First-principles data

With DFT-HSE06, we obtain for an O vacancy near the interface of amorphous Al2O3 on ZnO(11-20) (5.3 Å into the amorphous Al2O3 from interface 1, at a site bonded to 3 Al) (remark: one site in one model; shallow levels aren't counted; includes a wider rearrangement of the stack; a lower structure may be missing) a stable charge state across the ZnO band gap of 2 e.